Calculated properties

crystal	space group	method	volume [Å³/atom]
orthorhombic Cr2Mo3O12	Pbcn	r2SCAN+U	16.1
orthorhombic CoBeB2	Pmc21	DFT-r2SCAN	7.3